Calculated properties

Formula  Symmetry  System  Functional  Quasiparticle renormalization factor Z at EF from G₀W₀ on top of r²SCAN  Quasiparticle band narrowing at the Fermi energy (G₀W₀ on top of r²SCAN) [%]  Width of the occupied bands in r²SCAN-based single-shot GW [eV]
RbW₂O₆  Fd3̄m  start: r²SCAN  G0W0@r2SCAN  0.563  3  0.46
Ga₈Se  I4/mmm  start: r²SCAN  G0W0@r2SCAN  0.75  1  10.50
LiSb₄Te₇  P3m1  start: r²SCAN  G0W0@r2SCAN  0.717  -2  5.80
L12 Pt3Pb  Pm-3m  start: r²SCAN  G0W0@r2SCAN  0.70  3  8.30
CaRu₂Ge₂  I4/mmm  start: r²SCAN  G0W0@r2SCAN  0.66  6  5.29
BaSrHfNbO₆  F4̄3m  start: r²SCAN  G0W0@r2SCAN  0.587  9  0.57
LiSc₃O₄  Pm3̄m  start: r²SCAN  G0W0@r2SCAN  0.64  2  1.71